First-principles data

Task: estimate the MACE-MPA-0 (machine-learned potential) result for BaSrBiSb5 (barium strontium bismuth antimonide) [P4/mmm, #123] (remark: doubtful: the cell and its end members may not have kept one structure).
Answer: energy of mixing from BaSrBi6 and BaSrSb6 in the P4/mmm structure -0.092 meV/atom